We ran r2SCAN+rVV10 on Ba$_2$CuNi$_2$ (#166) and found that its calculated single-layer band gap is 0.00 eV. We ran r2SCAN+rVV10 on I$_2$Sc (#186) and found that its calculated single-layer band gap is 0.00 eV. We ran hybrid DFT (HSE06) on AgTa2F12 (P-1) and found that its calculated single-layer band gap is 3.26 eV. When AuF$_6$Sn (#2) is calculated with hybrid DFT (HSE06), the calculated single-layer band gap is 3.08 eV.